WNi2Os3 in P21/m, no spin by DFT-PBE => volume per atom 13.5 Å³/atom
AgCuF4 in P21/c by DFT-r2SCAN => volume per atom 12.4 Å³/atom
AsN3S20Cl4 in P1, gap: HSE06, wavelength: 589, thickness: 500 by r2SCAN+D4 with independent particles and HSE06's gap, at long wavelengths => static refractive index in the independent-particle approximation 2.08, long-wavelength birefringence in the independent-particle approximation 0.202
MgNa2F4 in Pbam, gap: HSE06, wavelength: 589, thickness: 500 by an independent-particle absorption spectrum (r2SCAN, shifted to HSE06's gap) => Abbe number (ν_d) 115.8
PdCoLiF6 in P-31c by DFT-r2SCAN => calculated minimum direct band gap 2.11 eV
Ni2AcPbO6 in Fm-3m by DFT-r2SCAN => calculated band-gap energy 0.00 eV
Cu7O8 in Fm-3m by DFT-r2SCAN => net magnetization 0.07 μB/atom
trilithium tantalate (Li3TaO4) in P4/mmm by DFT-r2SCAN => E_f -2.48 eV/atom